Relaxed structures from a DFT study of Mn on Sb's site in BiSbTe3 (P2/m)

They can include metastable forms and reference structures, such as a clean host or a free molecule. Learned potentials proposed many of the starting structures, and made any amorphous part.

A periodic cell (Bi10MnSb9Te30, charge +4), relaxed in r2SCAN+rVV10 with forces of up to 0.15 eV/Å left:
50
Lattice="-7.5259 8.6777 0.0044 5.0161 4.3389 10.3884 2.5098 8.6777 -10.3928" pbc="T T T"
Sb 1.26 10.841 -8.362
Bi -2.506 12.999 -8.35
Te 0.103 13.029 -6.667
Te 0.088 8.749 -6.636
Te 3.71 10.846 -6.61
Te -3.866 15.208 -6.614
Te -1.18 6.525 -3.811
Te -1.19 15.181 -3.761
Te -5.1 13.043 -3.679
Te 2.313 8.978 -3.404
Te -0.872 10.902 -3.436
Te 2.319 12.719 -3.45
Sb -6.307 10.803 -2.064
Bi 5.035 12.961 -2.058
Sb 1.277 15.076 -2.077
Sb 1.169 6.478 -2.036
Bi -2.535 8.637 -2.018
Bi -2.46 17.377 -1.997
Mn 1.146 10.706 -1.92
Bi -2.514 13.084 -1.94
Te 0.173 8.903 -0.279
Te 3.423 10.84 -0.251
Te 0.191 12.744 -0.231
Te 0.029 4.41 -0.082
Te -3.752 6.525 -0.047
Te 3.766 6.513 0.004
Te -3.768 10.843 -0.007
Te 7.523 13.009 -0.003
Te 3.783 15.22 -0.002
Te 0.042 17.428 -0.011
Sb -1.24 10.863 1.921
Bi 2.475 4.362 2.028
Bi -5.058 8.717 2.036
Bi 2.5 8.721 2.034
Sb 6.351 10.874 2.042
Bi 2.497 12.996 2.038
Sb -1.249 15.219 2.007
Sb -1.26 6.477 2.086
Te -2.376 12.979 3.634
Te 5.109 8.609 3.683
Te -2.403 8.71 3.656
Te 1.192 15.184 3.734
Te 1.217 6.516 3.759
Te 1.194 10.839 3.753
Te 3.787 6.465 6.566
Te -0.079 8.648 6.643
Te -3.699 10.836 6.612
Te -0.029 13.053 6.645
Bi 2.493 8.636 8.302
Sb -1.241 10.797 8.343

A periodic cell (Bi10MnSb9Te30, charge +4, atomic moments summing to 2.5 μB), relaxed in r2SCAN+rVV10:
50
Lattice="-7.5259 8.6777 0.0044 5.0161 4.3389 10.3884 2.5098 8.6777 -10.3928" pbc="T T T"
Te 2.501 8.684 -10.374
Sb 1.282 10.855 -8.407
Bi -2.52 13.02 -8.4
Te 0.064 8.728 -6.669
Te 0.081 13.003 -6.7
Te 3.691 10.843 -6.619
Te -3.852 15.201 -6.607
Te -1.151 6.519 -3.799
Te -5.083 13.029 -3.77
Te -1.181 15.211 -3.801
Te -0.957 10.856 -3.561
Te 2.315 8.881 -3.524
Te 2.327 12.825 -3.473
Bi -2.473 8.676 -2.069
Sb -6.273 10.8 -2.117
Bi -2.478 13.013 -2.08
Bi 5.028 12.983 -2.06
Bi -2.499 17.35 -2.084
Sb 1.264 6.499 -2.046
Sb 1.261 15.169 -2.018
Mn 1.24 10.838 -1.78
Te 0.103 8.815 -0.166
Te 3.55 10.854 -0.154
Te 0.095 12.838 -0.142
Te 0.005 4.383 -0.024
Te -3.76 6.502 -0.031
Te 3.766 6.512 -0.002
Te -3.761 10.839 -0.022
Te 3.756 15.208 -0.006
Te -0.004 17.37 0.008
Bi 2.489 4.356 2.021
Bi -5.035 8.724 2.046
Bi 2.496 8.653 2.035
Sb -1.245 10.836 1.991
Bi 2.493 12.996 2.031
Sb -1.266 6.454 2.087
Sb 6.332 10.894 2.085
Sb -1.252 15.231 2.068
Te 5.092 8.63 3.739
Te -2.425 8.672 3.707
Te -2.417 12.967 3.691
Te 1.193 15.175 3.743
Te 1.209 6.49 3.775
Te 1.191 10.823 3.752
Te 3.806 6.491 6.56
Te -3.72 10.859 6.586
Te -0.058 13.022 6.612
Te -0.067 8.681 6.657
Bi 2.54 8.672 8.321
Sb -1.229 10.807 8.323

A periodic cell (Bi10MnSb9Te30, charge +2), relaxed in r2SCAN+rVV10 with forces of up to 0.12 eV/Å left:
50
Lattice="-7.5259 8.6777 0.0044 5.0161 4.3389 10.3884 2.5098 8.6777 -10.3928" pbc="T T T"
Sb 1.291 10.9 -8.368
Bi -2.514 13.004 -8.419
Te 0.13 13.056 -6.697
Te 0.053 8.72 -6.616
Te 3.7 10.85 -6.576
Te -3.852 15.185 -6.576
Te -1.191 6.486 -3.797
Te -5.11 13.003 -3.708
Te -1.206 15.196 -3.748
Te -0.877 10.862 -3.461
Te 2.196 8.947 -3.432
Te 2.279 12.742 -3.39
Bi -2.468 8.668 -2.069
Bi -2.489 12.999 -2.053
Bi 5.053 12.958 -2.052
Bi -2.549 17.369 -2.059
Sb 1.198 6.505 -1.974
Sb -6.271 10.803 -2.038
Mn 1.312 10.882 -1.899
Sb 1.204 15.162 -1.919
Te 3.436 10.847 -0.258
Te 0.155 8.889 -0.229
Te 0.156 12.734 -0.246
Te -0.018 4.31 -0.022
Te -3.781 6.504 -0.019
Te -3.778 10.811 -0.014
Te -3.772 15.16 0.009
Te 3.752 15.182 0.003
Te -0.007 17.333 -0.025
Te -0.004 21.648 0.016
Bi 2.495 4.345 2.011
Sb -1.219 6.51 2.007
Bi -5.049 8.699 2.025
Bi 2.523 8.685 1.961
Sb -1.223 10.835 1.981
Bi 2.487 12.985 2.039
Sb -1.24 15.19 2.049
Sb 6.318 10.926 2.162
Te 1.209 6.525 3.731
Te 5.113 8.586 3.709
Te -2.406 8.653 3.667
Te -2.415 12.967 3.674
Te 1.198 10.794 3.759
Te 1.222 15.159 3.753
Te 3.776 6.461 6.58
Te -3.732 10.827 6.599
Te -0.122 8.614 6.719
Te -0.06 13.014 6.666
Bi 2.509 8.635 8.318
Sb -1.254 10.833 8.389

A periodic cell (Bi10MnSb9Te30, charge +2, atomic moments summing to 2.5 μB), relaxed in r2SCAN+rVV10:
50
Lattice="-7.5259 8.6777 0.0044 5.0161 4.3389 10.3884 2.5098 8.6777 -10.3928" pbc="T T T"
Sb 1.291 10.86 -8.427
Bi -2.517 13.019 -8.418
Te 0.064 8.711 -6.691
Te 0.106 13.035 -6.748
Te 3.713 10.846 -6.648
Te -3.854 15.205 -6.627
Te -1.177 6.518 -3.79
Te -1.204 15.186 -3.775
Te -5.084 13.027 -3.724
Te 2.305 8.886 -3.511
Te -0.967 10.864 -3.547
Te 2.334 12.823 -3.493
Bi -2.486 8.673 -2.062
Sb -6.264 10.819 -2.066
Bi -2.49 13.022 -2.052
Bi 5.037 12.981 -2.073
Bi -2.508 17.342 -2.064
Sb 1.236 6.515 -2.007
Sb 1.255 15.145 -2.005
Mn 1.239 10.851 -1.799
Te 0.098 8.836 -0.152
Te 3.553 10.851 -0.16
Te 0.098 12.852 -0.142
Te 0.004 4.345 -0.028
Te -3.754 6.508 -0.03
Te -3.767 10.831 -0.013
Te -3.757 15.185 0.009
Te 3.755 15.201 -0.006
Te 0.003 17.348 -0.004
Te -0.003 21.675 -0.004
Bi 2.493 4.354 2.015
Sb -1.231 6.485 2.029
Bi -5.019 8.712 2.021
Bi 2.492 8.67 2.033
Sb -1.245 10.848 2.004
Bi 2.49 13.01 2.026
Sb 6.331 10.906 2.057
Sb -1.255 15.221 2.067
Te 5.097 8.635 3.717
Te -2.424 8.656 3.681
Te -2.431 12.986 3.695
Te 1.229 15.187 3.735
Te 1.212 6.489 3.769
Te 1.209 10.834 3.756
Te 3.806 6.491 6.58
Te -3.72 10.838 6.608
Te -0.081 8.666 6.67
Te -0.066 13.02 6.651
Bi 2.526 8.66 8.308
Sb -1.249 10.804 8.364

A periodic cell (Bi10MnSb9Te30, atomic moments summing to 3.8 μB), relaxed in r2SCAN+rVV10 with forces of up to 0.14 eV/Å left:
50
Lattice="-7.5259 8.6777 0.0044 5.0161 4.3389 10.3884 2.5098 8.6777 -10.3928" pbc="T T T"
Sb 1.287 10.865 -8.45
Bi -2.536 13.067 -8.373
Te 0.097 8.684 -6.713
Te 0.128 13.054 -6.734
Te 3.714 10.85 -6.65
Te -3.816 15.229 -6.604
Te -1.179 6.512 -3.784
Te -1.221 15.186 -3.782
Te -1.132 10.854 -3.692
Te -5.094 13.048 -3.711
Te 2.305 8.915 -3.473
Te 2.317 12.79 -3.496
Bi -2.498 8.692 -2.107
Bi -2.489 12.977 -2.077
Sb 1.249 6.557 -1.978
Sb -6.278 10.851 -2.042
Bi 5.013 12.982 -2.024
Sb 1.232 15.116 -2.018
Bi -2.51 17.342 -2.013
Mn 1.18 10.849 -1.829
Te 0.125 12.825 -0.176
Te 0.094 8.843 -0.136
Te 0.002 4.331 -0.027
Te -3.751 6.512 -0.014
Te -3.755 10.838 -0.023
Te 3.751 10.846 0.009
Te -3.756 15.184 0.017
Te 3.758 15.197 -0.02
Te 0.009 17.339 -0.004
Sb 6.284 10.888 1.939
Bi 2.499 4.333 2
Sb -1.23 6.497 1.982
Bi 2.503 8.65 2.028
Bi -5.031 8.69 2.024
Sb -1.225 10.844 1.989
Bi 2.523 13.022 2.028
Sb -1.23 15.224 2.069
Te 5.118 8.638 3.686
Te -2.403 8.657 3.663
Te -2.424 12.988 3.683
Te 1.199 6.469 3.765
Te 1.228 10.843 3.755
Te 1.239 15.204 3.769
Te 3.784 6.482 6.603
Te -3.73 10.824 6.633
Te -0.083 8.67 6.673
Te -0.097 13.022 6.668
Bi 2.515 8.663 8.331
Sb -1.268 10.806 8.374
Te -2.501 13.004 10.387

A periodic cell (Bi10MnSb9Te30, charge -2), relaxed in r2SCAN+rVV10 with forces of up to 0.12 eV/Å left:
50
Lattice="-7.5259 8.6777 0.0044 5.0161 4.3389 10.3884 2.5098 8.6777 -10.3928" pbc="T T T"
Sb 1.28 10.895 -8.482
Bi -2.566 13.044 -8.441
Te 0.103 13.033 -6.774
Te 0.068 8.666 -6.71
Te -3.888 15.215 -6.656
Te 3.727 10.861 -6.638
Te -1.185 6.518 -3.788
Te -1.229 15.166 -3.793
Te -5.077 13.063 -3.702
Te 2.246 9.006 -3.407
Te -0.881 10.856 -3.424
Te 2.236 12.674 -3.4
Bi -2.481 8.696 -2.08
Bi 4.982 12.982 -2.106
Sb 1.267 15.118 -2.068
Bi -2.548 17.336 -2.083
Sb 1.274 6.552 -2.024
Sb -6.264 10.862 -2.03
Bi -2.449 13.004 -2.033
Mn 1.255 10.835 -1.858
Te 0.132 8.921 -0.204
Te 0.134 12.763 -0.196
Te 3.552 10.844 -0.148
Te -0.008 4.305 -0.006
Te -3.766 6.505 -0.012
Te 3.768 6.517 0.014
Te -3.77 10.842 -0.018
Te 3.758 15.186 -0.018
Te -0.004 17.377 -0.001
Sb -1.182 10.861 1.891
Sb 6.284 10.864 1.938
Bi 2.505 4.369 2.033
Sb -1.259 6.521 2.017
Bi -5.054 8.705 2.013
Bi 2.501 8.672 1.953
Bi 2.548 13.009 2.006
Sb -1.198 15.189 2.013
Te 5.138 8.622 3.631
Te -2.43 8.63 3.658
Te 1.216 10.844 3.714
Te -2.394 13.022 3.658
Te 1.254 15.195 3.745
Te 1.19 6.491 3.756
Te 3.771 6.497 6.593
Te -3.736 10.825 6.604
Te -0.085 8.659 6.683
Te -0.078 13.045 6.67
Bi 2.539 8.678 8.336
Sb -1.265 10.824 8.392
Te -2.516 13.013 10.37

A periodic cell (Bi10MnSb9Te30, charge -2, atomic moments summing to 4 μB), relaxed in r2SCAN+rVV10:
50
Lattice="-7.5259 8.6777 0.0044 5.0161 4.3389 10.3884 2.5098 8.6777 -10.3928" pbc="T T T"
Sb 1.275 10.874 -8.444
Bi -2.536 13.049 -8.387
Te 0.103 8.671 -6.722
Te 0.097 13.021 -6.749
Te 3.709 10.849 -6.64
Te -3.839 15.204 -6.632
Te -1.187 6.516 -3.771
Te -1.216 15.174 -3.766
Te -5.073 13.057 -3.68
Te 2.365 8.79 -3.555
Te -1.109 10.849 -3.65
Te 2.357 12.906 -3.551
Sb 1.271 6.552 -2.006
Bi -2.465 8.698 -2.04
Sb -6.28 10.839 -2.004
Bi -2.471 12.99 -2.029
Bi 4.993 12.984 -2.048
Sb 1.245 15.12 -2.006
Bi -2.532 17.336 -2.035
Mn 1.191 10.849 -1.907
Te 0.066 12.913 -0.056
Te 0.007 4.335 -0.007
Te -3.758 6.509 -0.007
Te 0.054 8.768 -0.046
Te -3.767 10.843 -0.008
Te 3.701 10.842 -0.033
Te -3.756 15.188 0.012
Te 3.761 15.183 -0.02
Te -0.003 17.351 -0.01
Sb -1.23 6.526 1.946
Sb 6.278 10.87 1.926
Bi 2.502 4.347 2.022
Bi -5.047 8.684 2.026
Bi 2.517 8.671 2.028
Sb -1.227 10.844 1.965
Bi 2.519 13.016 2.026
Sb -1.203 15.184 1.983
Te 5.133 8.648 3.649
Te -2.422 8.647 3.657
Te -2.412 12.998 3.662
Te 1.233 15.194 3.741
Te 1.204 6.495 3.752
Te 1.217 10.849 3.755
Te 3.793 6.486 6.615
Te -3.728 10.826 6.627
Te -0.086 8.668 6.703
Te -0.073 13.042 6.71
Bi 2.529 8.668 8.347
Sb -1.278 10.815 8.409
Te -2.503 13.013 10.37

A periodic cell (Bi10MnSb9Te30, charge -1, atomic moments summing to 4.6 μB), relaxed in r2SCAN+rVV10:
50
Lattice="-7.5259 8.6777 0.0044 5.0161 4.3389 10.3884 2.5098 8.6777 -10.3928" pbc="T T T"
Sb 1.272 10.88 -8.431
Bi -2.538 13.054 -8.373
Te 0.095 8.672 -6.71
Te 0.105 13.024 -6.735
Te 3.71 10.856 -6.624
Te -3.83 15.211 -6.621
Te -1.189 6.521 -3.775
Te -1.21 15.171 -3.779
Te -1.116 10.841 -3.661
Te -5.084 13.039 -3.694
Te 2.369 8.778 -3.574
Te 2.369 12.904 -3.561
Sb 1.271 6.558 -2.012
Bi -2.473 8.693 -2.048
Sb -6.281 10.848 -2.018
Bi -2.466 12.976 -2.047
Bi 4.999 12.992 -2.043
Sb 1.245 15.114 -2.024
Bi -2.532 17.334 -2.04
Mn 1.203 10.84 -1.909
Te 0.05 8.764 -0.058
Te 0.071 12.91 -0.067
Te -0.003 4.332 -0.003
Te -3.76 6.506 -0.002
Te 3.763 6.507 0.006
Te -3.761 10.847 -0.009
Te 3.713 10.848 -0.04
Te 3.765 15.188 -0.013
Te 0 17.351 -0.002
Sb 6.268 10.864 1.935
Bi 2.497 4.345 2.022
Sb -1.221 6.532 1.956
Bi -5.046 8.688 2.033
Bi 2.519 8.67 2.031
Sb -1.218 10.847 1.975
Bi 2.515 13.023 2.033
Sb -1.207 15.183 1.988
Te -2.409 8.66 3.667
Te 5.127 8.651 3.661
Te -2.409 13.003 3.672
Te 1.205 6.497 3.755
Te 1.216 10.847 3.763
Te 1.216 15.186 3.755
Te 3.796 6.498 6.608
Te -3.731 10.827 6.623
Te -0.085 8.668 6.693
Te -0.089 13.029 6.697
Bi 2.525 8.67 8.345
Sb -1.281 10.819 8.393
Te -2.5 13.009 10.381

A periodic cell (Bi10MnSb9Te30, charge +1, atomic moments summing to 3.2 μB), relaxed in r2SCAN+rVV10 with forces of up to 0.12 eV/Å left:
50
Lattice="-7.5259 8.6777 0.0044 5.0161 4.3389 10.3884 2.5098 8.6777 -10.3928" pbc="T T T"
Sb 1.282 10.853 -8.423
Bi -2.54 13.047 -8.391
Te 0.076 8.667 -6.685
Te 0.102 13.032 -6.731
Te 3.713 10.844 -6.629
Te -3.832 15.193 -6.601
Te -1.173 6.503 -3.778
Te -1.23 15.183 -3.791
Te -1.113 10.847 -3.702
Te -5.104 13.015 -3.716
Te 2.314 8.841 -3.514
Te 2.33 12.837 -3.506
Bi -2.489 8.692 -2.11
Bi -2.481 12.965 -2.092
Sb 1.264 6.53 -1.986
Sb -6.276 10.823 -2.05
Bi 5.001 12.968 -2.039
Sb 1.236 15.121 -2.008
Bi -2.537 17.322 -2.039
Mn 1.216 10.838 -1.803
Te 0.081 8.808 -0.129
Te 0.088 12.856 -0.132
Te -0.007 4.318 0.007
Te -3.757 6.5 -0.011
Te -3.769 10.825 -0.01
Te 3.689 10.841 -0.022
Te 7.516 12.987 0.027
Te -3.75 15.181 0.032
Te 3.746 15.185 -0.008
Te -0.007 17.344 0.01
Bi 2.489 4.341 2.016
Sb -1.239 6.498 2.029
Bi -5.034 8.689 2.039
Bi 2.505 8.651 2.031
Sb -1.225 10.848 2.005
Sb 6.286 10.882 1.996
Bi 2.517 13.013 2.036
Sb -1.233 15.208 2.092
Te 5.096 8.622 3.723
Te -2.412 8.66 3.69
Te -2.42 12.979 3.7
Te 1.204 6.476 3.779
Te 1.214 10.832 3.763
Te 1.231 15.187 3.774
Te 3.783 6.474 6.607
Te -3.741 10.822 6.629
Te -0.085 8.668 6.69
Te -0.101 13.01 6.663
Bi 2.526 8.662 8.34
Sb -1.271 10.791 8.39

A periodic cell (Bi10MnSb9Te30, charge +3, atomic moments summing to 1.9 μB), relaxed in r2SCAN+rVV10 with forces of up to 0.14 eV/Å left:
50
Lattice="-7.5259 8.6777 0.0044 5.0161 4.3389 10.3884 2.5098 8.6777 -10.3928" pbc="T T T"
Sb 1.283 10.872 -8.399
Bi -2.523 13.021 -8.419
Te 0.069 8.728 -6.68
Te 0.075 13.011 -6.702
Te 3.704 10.847 -6.633
Te -3.856 15.208 -6.63
Te -1.172 6.511 -3.799
Te -1.196 15.212 -3.781
Te -5.082 13.033 -3.733
Te 2.308 8.882 -3.497
Te -0.965 10.85 -3.522
Te 2.318 12.8 -3.457
Bi -2.491 8.66 -2.069
Sb -6.283 10.822 -2.084
Bi -2.478 13.022 -2.06
Bi 5.033 12.979 -2.059
Bi -2.508 17.363 -2.07
Sb 1.234 6.501 -2.033
Sb 1.25 15.165 -2.03
Mn 1.235 10.826 -1.778
Te 0.1 8.809 -0.158
Te 3.554 10.841 -0.154
Te 0.107 12.832 -0.137
Te 0.011 4.376 -0.038
Te -3.75 6.51 -0.029
Te -3.759 10.837 -0.023
Te 7.512 13.006 -0.001
Te -3.755 15.182 -0.005
Te 3.757 15.205 -0.011
Te -0.008 17.374 -0.011
Bi 2.49 4.356 2.003
Bi -5.033 8.721 2.022
Bi 2.503 8.656 2.032
Sb -1.23 10.839 1.968
Sb 6.33 10.896 2.049
Bi 2.501 13.006 2.032
Sb -1.243 15.221 2.044
Sb -1.258 6.468 2.083
Te 5.105 8.621 3.715
Te -2.419 8.678 3.691
Te 1.205 10.831 3.747
Te -2.41 12.97 3.666
Te 1.219 15.185 3.734
Te 1.219 6.486 3.776
Te 3.798 6.485 6.576
Te -3.713 10.851 6.619
Te -0.059 13.037 6.638
Te -0.069 8.679 6.665
Bi 2.526 8.661 8.319
Sb -1.234 10.82 8.349

A periodic cell (Bi10MnSb9Te30, charge +3, atomic moments summing to 0.2 μB), relaxed in r2SCAN+rVV10:
50
Lattice="-7.5259 8.6777 0.0044 5.0161 4.3389 10.3884 2.5098 8.6777 -10.3928" pbc="T T T"
Sb 1.281 10.885 -8.382
Bi -2.528 13.027 -8.416
Te 0.067 8.72 -6.661
Te 0.086 13.043 -6.712
Te 3.697 10.854 -6.596
Te -3.857 15.216 -6.614
Te -1.175 6.496 -3.804
Te -1.196 15.203 -3.777
Te -5.08 13.035 -3.723
Te 2.262 8.924 -3.466
Te -0.921 10.853 -3.526
Te 2.294 12.783 -3.423
Bi -2.476 8.684 -2.071
Sb -6.282 10.816 -2.066
Bi 5.028 12.978 -2.059
Bi -2.532 17.357 -2.064
Sb 1.237 6.493 -2.037
Bi -2.465 13.003 -2.049
Sb 1.232 15.155 -2.003
Mn 1.25 10.853 -1.816
Te 0.151 8.899 -0.227
Te 3.514 10.854 -0.193
Te 0.153 12.8 -0.198
Te 0.001 4.359 -0.033
Te -3.763 6.516 -0.025
Te -3.753 10.834 -0.019
Te -3.765 15.172 0.002
Te 3.748 15.201 -0.002
Te -0.017 17.365 -0.007
Te -0.009 21.672 0.007
Bi 2.494 4.355 2.016
Bi -5.039 8.711 2.022
Bi 2.502 8.657 2.007
Sb -1.221 10.836 1.959
Bi 2.517 13.009 2.047
Sb -1.22 15.195 2.03
Sb -1.258 6.487 2.062
Sb 6.33 10.901 2.059
Te 5.122 8.592 3.68
Te -2.415 8.683 3.677
Te -2.396 12.971 3.664
Te 1.217 15.185 3.746
Te 1.21 6.494 3.759
Te 1.201 10.815 3.753
Te 3.806 6.485 6.581
Te -3.727 10.844 6.612
Te -0.059 13.038 6.641
Te -0.1 8.639 6.685
Bi 2.526 8.655 8.325
Sb -1.244 10.833 8.366

A periodic cell (Bi10MnSb9Te30, charge +3, atomic moments summing to 3.2 μB), relaxed in r2SCAN+rVV10:
50
Lattice="-7.5259 8.6777 0.0044 5.0161 4.3389 10.3884 2.5098 8.6777 -10.3928" pbc="T T T"
Sb 1.282 10.847 -8.42
Bi -2.512 13.018 -8.411
Te 0.058 8.708 -6.675
Te 0.109 13.032 -6.745
Te 3.702 10.844 -6.625
Te -3.846 15.194 -6.598
Te -1.167 6.52 -3.788
Te -1.197 15.193 -3.786
Te -5.086 13.019 -3.747
Te -0.967 10.868 -3.562
Te 2.313 8.889 -3.518
Te 2.341 12.848 -3.496
Bi -2.472 8.684 -2.064
Sb -6.263 10.793 -2.097
Bi -2.488 13.016 -2.072
Bi 5.034 12.98 -2.077
Bi -2.507 17.338 -2.08
Sb 1.249 6.5 -2.02
Sb 1.263 15.152 -2.009
Mn 1.243 10.859 -1.8
Te 0.098 8.842 -0.163
Te 3.547 10.866 -0.167
Te 0.089 12.857 -0.15
Te 0.005 4.356 -0.026
Te -3.759 6.503 -0.035
Te -3.764 10.832 -0.013
Te -3.757 15.19 0.003
Te 3.753 15.2 -0.007
Te 0.002 17.352 0.005
Te -0.005 21.679 -0.001
Bi 2.486 4.358 2.027
Sb -1.235 6.479 2.027
Bi -5.026 8.717 2.043
Bi 2.49 8.667 2.03
Sb -1.252 10.848 2.02
Bi 2.488 12.998 2.028
Sb 6.345 10.896 2.086
Sb -1.26 15.226 2.078
Te 5.088 8.635 3.738
Te -2.426 8.658 3.693
Te -2.435 12.988 3.711
Te 1.205 15.175 3.739
Te 1.21 6.496 3.768
Te 1.205 10.827 3.764
Te 3.81 6.502 6.572
Te -3.722 10.847 6.592
Te -0.06 13.005 6.636
Te -0.071 8.669 6.666
Bi 2.537 8.669 8.309
Sb -1.246 10.795 8.35

A periodic cell (Bi10MnSb9Te30, atomic moments summing to 3.9 μB), relaxed in r2SCAN+rVV10:
50
Lattice="-7.5259 8.6777 0.0044 5.0161 4.3389 10.3884 2.5098 8.6777 -10.3928" pbc="T T T"
Sb 1.294 10.865 -8.45
Bi -2.528 13.076 -8.342
Te 0.098 8.688 -6.708
Te 3.732 10.858 -6.658
Te 0.137 13.06 -6.745
Te -3.775 15.224 -6.581
Te -1.176 6.517 -3.777
Te -1.217 15.195 -3.765
Te -1.175 10.851 -3.722
Te -5.1 13.052 -3.711
Te 2.333 8.874 -3.493
Te 2.338 12.823 -3.505
Bi -2.5 8.692 -2.102
Bi -2.501 12.976 -2.071
Sb 1.255 6.569 -1.987
Sb -6.276 10.856 -2.049
Bi 5 12.986 -2.011
Sb 1.235 15.104 -2.016
Bi -2.51 17.341 -2.009
Mn 1.11 10.847 -1.909
Te 0.136 12.835 -0.183
Te 0.104 8.841 -0.144
Te 0.011 4.336 -0.022
Te -3.741 6.511 -0.006
Te 3.768 6.515 0.016
Te -7.515 8.677 0.014
Te -3.749 10.841 -0.016
Te 3.765 15.207 -0.007
Te 0.024 17.341 0.011
Te 3.804 10.846 0.054
Sb 6.281 10.898 1.94
Bi 2.513 4.343 2.004
Sb -1.221 6.505 1.994
Bi -5.024 8.683 2.048
Bi 2.501 8.656 2.035
Sb -1.218 10.84 1.987
Bi 2.533 13.028 2.031
Sb -1.23 15.224 2.062
Te 5.117 8.636 3.689
Te -2.385 8.664 3.667
Te -2.411 12.977 3.68
Te 1.219 6.474 3.763
Te 1.236 10.85 3.754
Te 1.229 15.205 3.764
Te 3.785 6.478 6.62
Te -0.077 8.684 6.686
Te -3.73 10.831 6.652
Te -0.096 13.016 6.672
Bi 2.518 8.665 8.335
Sb -1.259 10.802 8.371

A periodic cell (Bi20MnSb19Te60, atomic moments summing to 3.9 μB), relaxed in r2SCAN+rVV10:
100
Lattice="10.0357 4.3389 -10.3972 -2.5098 13.0166 10.3928 12.5419 4.3389 10.384" pbc="T T T"
Te 7.619 4.326 -6.708
Te 11.228 6.516 -6.658
Te 13.862 6.525 -3.759
Te 6.428 6.52 -3.679
Te 9.879 4.529 -3.519
Te 9.886 8.51 -3.503
Bi 5.047 4.388 -2.091
Sb 16.294 6.514 -2.004
Bi 12.537 8.668 -2.024
Sb 8.773 10.798 -2.007
Mn 8.718 6.514 -1.842
Te 7.615 4.48 -0.118
Te 7.615 8.53 -0.13
Te 3.78 2.181 -0.014
Te 3.772 6.51 -0.016
Te 11.258 6.509 -0.012
Te 15.067 8.686 -0.006
Te 11.285 10.858 -0.008
Te 7.539 13.02 -0.014
Sb 13.829 15.199 1.948
Bi 2.499 4.351 2.002
Bi 10.046 4.352 2.024
Sb 6.299 6.519 1.964
Sb 13.801 6.515 1.961
Bi 2.503 8.673 2.01
Bi 10.044 8.676 2.006
Bi 17.566 8.668 2.024
Sb 6.297 10.859 1.981
Sb 13.831 10.855 1.978
Sb 21.34 10.85 1.979
Bi 10.033 13.034 2.014
Bi 17.566 13.016 2.02
Sb 6.316 15.195 1.962
Bi 10.028 17.387 2
Te 5.121 12.967 3.647
Te 12.642 17.403 3.635
Te 5.097 4.345 3.655
Te 1.187 6.495 3.744
Te 8.718 6.514 3.736
Te 16.263 6.494 3.726
Te 5.099 8.67 3.664
Te 12.613 8.675 3.664
Te 8.723 10.848 3.731
Te 16.247 10.843 3.734
Te 12.628 13.029 3.66
Te 20.15 13.011 3.674
Te 8.716 15.21 3.737
Te 16.24 15.183 3.731
Te 3.82 6.506 6.647
Te 11.359 6.523 6.631
Te 3.837 10.851 6.637
Te 11.351 10.867 6.631
Te 3.86 15.208 6.621
Te 11.35 15.223 6.633
Te 18.89 15.182 6.606
Te 7.458 4.354 6.698
Te -0.066 8.662 6.697
Te 7.456 8.699 6.698
Te 14.982 8.7 6.679
Te 14.979 13.032 6.681
Te 7.461 13.06 6.691
Te 14.984 17.369 6.701
Bi 10.041 13.035 8.343
Bi 17.587 12.986 8.298
Bi 17.582 17.343 8.344
Bi 10.041 4.348 8.35
Sb 6.257 6.507 8.39
Sb 13.799 6.525 8.372
Bi 2.514 8.679 8.359
Bi 10.036 8.685 8.353
Sb -1.255 10.843 8.382
Sb 6.269 10.869 8.383
Sb 13.785 10.859 8.38
Bi 2.535 13.038 8.352
Sb 13.789 15.186 8.384
Sb 6.275 15.256 8.384
Bi 10.022 17.38 8.363
Te 8.786 6.518 10.378
Te 5.022 8.693 10.384
Te 12.547 8.681 10.374
Te 1.262 10.865 10.378
Te 8.787 10.858 10.38
Te -2.497 13.015 10.381
Te 5.026 13.035 10.382
Te 12.545 13.022 10.378
Te 8.793 15.198 10.39
Te 16.318 15.181 10.377
Te 12.546 17.363 10.386
Te 16.318 19.527 10.369
Sb 11.306 10.846 12.372
Bi 7.52 13.022 12.405
Sb 3.789 15.204 12.362
Sb 11.308 15.185 12.373
Bi 15.039 17.341 12.37
Te 10.107 13.006 14.066
Te 6.209 15.191 14.127
Te 13.741 15.175 14.123
Te 10.113 17.353 14.067
Te 8.846 15.201 17.023
Te 12.487 17.373 17.079
